DFT results

DFT-PBEsol run on O₈Ru₃W [Immm, #71] finished: DOS near EF (about ±0.4 eV) = 0.498 states/eV per atom, G_VRH = 91.97 GPa, E_Hill = 248.2 GPa, Voigt-Reuss-Hill Poisson ratio ν_VRH = 0.349, longitudinal sound speed in the polycrystalline material = 7.022 km s⁻¹, transverse elastic wave velocity in the polycrystal = 3.380 km s⁻¹
DFT-PBEsol run on CoMnNi₄ [Pmmm, #47] finished: DOS near EF (about ±0.4 eV) = 1.359 states/eV per atom, spin polarization near the Fermi level = -8.71 %, maximum site-projected spin moment = 2.148 μ_B
DFT-PBEsol run on AlZn₃ [Pm-3m, #221] finished: DOS near EF (about ±0.4 eV) = 0.310 states/eV per atom, highest Gamma-point phonon wavenumber of the calculated cell = 243.8 cm-1
HISS run on HfPdSb₃Ta [I2₁2₁2₁, #24] finished: DOS near EF (about ±0.4 eV) = 0.395 states/eV per atom
DFT-r2SCAN run on CaMg2Pd2 [I4/mmm] finished: DOS near EF (about ±0.4 eV) = 0.355 states/eV per atom, highest Gamma-point phonon wavenumber of the calculated cell = 326.8 cm-1
DFT-PBEsol run on Ge₄HfTa₂V₄Zr [I4mm, #107] finished: DOS near EF (about ±0.4 eV) = 0.487 states/eV per atom, highest Gamma-point phonon wavenumber of the calculated cell = 333.8 cm-1, enthalpy of mixing ΔH_mix from the P4mm end members HfTaV₂Ge₂ and ZrTaV₂Ge₂ = 0.178 meV per atom
DFT-HSE06 run on ordered ScP₀.₈As₀.₂ [Immm, #71] finished: DOS near EF (about ±0.4 eV) = 0.085 states/eV per atom
DFT-PBEsol run on Ge₄HfTa₄Ti₂Zr [Amm2, #38], at 4 GPa finished: DOS near EF (about ±0.4 eV) = 0.543 states/eV per atom
DFT-r2SCAN run on MgCdSc8Zr2 [I4/mmm] finished: DOS near EF (about ±0.4 eV) = 1.324 states/eV per atom
rev-vdW-DF2 run on CrRh₂Sn [I4/mmm, #139] finished: DOS near EF (about ±0.4 eV) = 0.584 states/eV per atom, maximum site-projected spin moment = 2.748 μ_B
rSCAN run on As₂Ge [Pa-3, #205] finished: DOS near EF (about ±0.4 eV) = 0.341 states/eV per atom
DFT-PBEsol run on N₃Ti₂Zr [P4/mmm, #123] finished: DOS near EF (about ±0.4 eV) = 0.400 states/eV per atom, G_VRH = 180.8 GPa, E_Hill = 445.6 GPa, single-crystal elastic constant C11 = 515.4 GPa, single-crystal elastic constant C12 = 205.3 GPa, single-crystal elastic constant C13 = 115.2 GPa